Simulation summary

HSE06 hybrid DFT predicts that wurtzite ZnO with In on 8.33% of the cation sites and compensating vacancies on 4.17% of the cation sites (stress-free, one quasi-random Zn42In4O48 cell) (remark: not checked against measurements) has a longitudinal sound speed along c at open circuit of 5.71 km/s. transition-state theory on rev-vdW-DF2//r2SCAN+rVV10 gives the reaction Ge2H6(g) → Ge2H5* + H* (dissociative adsorption) at the two atoms of the upper terrace's last dimer (bare Si and bare Si) on Si(001)-(2×1) with SB steps having rebonded edges and H passivation away from the reaction site (periodic surface cell, 4.73 nm²) (remark: r2SCAN+rVV10 missed its lab check on barriers) a log10 of the rate constant of crossing the barrier in s⁻¹ (from the adsorbed state, 800 °C) of 11.4 and a log10 of the rate constant of crossing the barrier in s⁻¹ (from the adsorbed state, 1000 °C) of 11.5. one-shot HSE06 on r2SCAN+rVV10 orbitals and geometries predicts that an unsupported GaN(100) film (NaCl structure, Fm-3m, 8 cation layers) (2×2 surface unit cell, area 36 Å², H2O adsorbed on both sides, 3 on each) (remark: not checked against measurements; it may have no barrier to the lower form; sensitive to the arrangement of H; only metastable) has a change in ionisation energy from the bare film (from the bulk band edge, mean of both faces) of -0.08 eV. RPBE on rescaled r2SCAN geometries predicts that a free-standing [100] nanowire (d = 0.42 nm) of Nb3Al (Pm-3n) (wire stoichiometry AlNb3, 4 atoms in the 1D unit cell) (remark: this method missed its lab check on elements' work functions; counted from a Fermi level inside its gap) has a work function of 3.69 eV. PBE0-D3(BJ)/SMD//B3LYP-D4 predicts that the Ge-Ge bond oxidation of GeH(GeH3)2-GeH3 (germanium cluster model) by H2O2 with HF in aqueous solution (3 more explicit waters, c(etchant) = 1 mol/L, etchant preassembled, oxidation in one step) (remark: this method missed its lab check; B3LYP-D4 and ωB97M-V disagree, so the saddle may be misplaced; ωB97M-V's barriers for Ge and SiGe are far above those from measured etch rates) has a Gibbs energy barrier at 25 °C (largest rise from the reactants or any minimum reached first) of 137.0 kJ/mol and a log10 of the Eyring rate per bond in s⁻¹ (25 °C, 1 mol/L of preassociated etchant) of -11.2. LAK on r2SCAN geometries gives an H atom (neighbours Zn at 1.65 Å (which has 3 O), Zn at 1.70 Å (3 O), Zn at 2.09 Å (2 O); nearest O at 2.63 and 2.64 Å) at an O vacancy holding one H (charge -1; as H on metal; the missing O was bonded to 4 Zn; nearest metals Zn at 1.6 Å, Zn at 1.8 Å, Zn at 2.1 Å, Zn at 2.3 Å and Zn at 3.1 Å) in amorphous gallium-zinc oxide (1:5 Ga:Zn) (remark: such values missed their lab check, which had only other elements; a learned potential made the glass; it may ionize in a larger cell; metals trap two of the electrons, and in HSE06 such forms are almost never as stable as charge +1) a quadrupole coupling C_Q of ²H of 0.051 MHz and a field-gradient asymmetry η of 0.88. r2SCAN with a full core hole gives an O atom (neighbours Ga at 1.86 Å (which has 4 O), Zn at 2.01 Å (4 O), Zn at 2.06 Å (4 O), Zn at 2.15 Å (4 O); 2.42 Å from the defect) at an O vacancy (charge +2; the missing O was bonded to 2 Ga and 1 Zn; nearest metals Zn at 1.9 Å, Ga at 2.5 Å, Ga at 2.8 Å, Ga at 2.8 Å and Ga at 3.2 Å) in amorphous gallium-zinc oxide (2:1 Ga:Zn) (broadened by 1 eV, energy scale aligned to the experimental peak of ZnO) (remark: such values missed their lab check; a learned potential made the glass) an onset of the O K-edge absorption (where the cross-section reaches 0.25 Mb) of 532.59 eV, a centroid of the O K-edge absorption (over 528 to 548 eV) of 538.41 eV, a peak energy of the O K-edge absorption (1st of 3 peaks) of 534.1 eV, a peak energy of the O K-edge absorption (2nd of 3 peaks) of 536.7 eV and a peak energy of the O K-edge absorption (3rd of 3 peaks) of 540.8 eV. r2SCAN with semicore states gives an In atom (bonded to 5 O at 2.11 to 2.23 Å) in amorphous indium-zinc oxide (5:1 In:Zn) (defect-free quenched configuration #6) (remark: such values missed their lab check, which had only other elements; a learned potential made the glass) a quadrupole coupling C_Q of ¹¹⁵In of -161 MHz.